Computed values

Task: estimate the r2SCAN+rVV10 result for the reaction GaCl3(g) → GaCl2* + Cl* (dissociative adsorption) at two atoms of one trimer (bare As and bare As) on clean GaAs(111)B-2×2 (1.66 nm² cell).
Answer: length of the new Ga-As bond in the product 2.44 Å and length of the new Cl-As bond in the product 2.21 Å